First-principles data

| crystal | system | method | remark | result |
|---|---|---|---|---|
| ALD surface step NH3* + F* → NH2* + HF* on Mo(110) with 7.1 nm⁻² of preadsorbed F | 1.12 nm² cell | harmonic transition-state theory on RPBE//rev-vdW-DF2 | the layer rearranges into a higher form than its reference, and a lower one may exist; an adsorbed state may be short-lived | log10 of the reverse rate constant in s⁻¹ at 300 °C, per site at unit coverages 12.5 |
| gaseous SiF3(StBu)⁻ | doublet, in loosely held pieces, anion of: (tert-butanethiolato)trifluorosilane | ωB97X-D3(BJ) | - | d_min(Si–F) 1.621 Å; silicon–sulfur distance 1.984 Å |